Calculated properties

Q: What does PBEsol give for Nb8Ni2GaSi (space group P422)?
A: The electronic density of states near the Fermi level (within about 0.4 eV) is 0.847 states/eV per atom.

Task: estimate the PBEsol result for FeMo2 (space group P-3m1) (P-3m1 ordering, 50% unlike pairs).
Answer: electronic density of states near the Fermi level (within about 0.4 eV) 0.790 states/eV per atom, spin polarisation near the Fermi level 14.94 % and largest atomic spin magnetic moment 2.293 Bohr magnetons

Task: estimate the GFN1-xTB (tight binding) result for NbW2MoS8 (space group Pmm2) (+2% biaxial strain in the (010) plane).
Answer: electronic density of states near the Fermi level (within about 0.4 eV) 0.340 states/eV per atom, strain energy 8.484 meV atom⁻¹ and average in-plane stress (tensile positive) 3.683 GPa

Q: What does r2SCAN+rVV10 give for Ta3PbS6 (space group P63/mcm)?
A: The electronic density of states near the Fermi level (within about 0.4 eV) is 0.251 states/eV per atom.

Q: What does PBEsol give for NbW3Si8 (space group C2/m)?
A: The electronic density of states near the Fermi level (within about 0.4 eV) is 0.218 states/eV per atom.

Q: What does r2SCAN give for B7N4P3 (space group R3m) (biaxially strained by +0.75% in the (0001) plane)?
A: The electronic density of states near the Fermi level (within about 0.4 eV) is 0.029 states/eV per atom.

Q: What does PBEsol give for PdNi6Cu2Sn3 (space group P-3m1) (biaxially strained by -4.5% in the (0001) plane)?
A: The electronic density of states near the Fermi level (within about 0.4 eV) is 0.525 states/eV per atom, the strain energy is 61.09 meV atom⁻¹ and the average in-plane stress (tensile positive) is -17.10 GPa.

Q: What does PBEsol give for Hf3TiS8 (space group Cmmm) (remark: doubtful)?
A: The electronic density of states near the Fermi level (within about 0.4 eV) is 0.387 states/eV per atom.